Computed values

According to hybrid DFT (HSE06), N_Se in MgZn3Se4 (P-43m) (remark: further charges may be stable) has a (3+/+) level relative to the valence band maximum of 0.05 eV, a (3+/+) level's depth below the conduction band minimum of 2.58 eV, a (+/-) level relative to the valence band maximum of 0.19 eV and a (+/-) level's depth below the conduction band minimum of 2.44 eV. According to r2SCAN+U+rVV10, Mg2VCl6 (C2/m) has a layer strain upon isolation from the bulk of 0.0 %, a repeat distance per layer in the bulk of 5.83 Å and a closest interlayer contact distance of 3.71 Å. At the r2SCAN with HSE06 band edges level, V_Cu in SrCu2O4 (I4_1/a) (remark: further charges may be stable) shows a number of unpaired electrons in the +2 charge state of 1, a number of unpaired electrons in the +1 charge state of 0.00 and a number of unpaired electrons in the -1 charge state of 0.00. At the r2SCAN+rVV10 level, SbAs (antimony arsenide) (R-3m) shows an exfoliation energy of 20.1 meV Å⁻², an exfoliation energy per atom of 143 meV per atom and an exfoliation energy without layer relaxation of 31.4 meV Å⁻².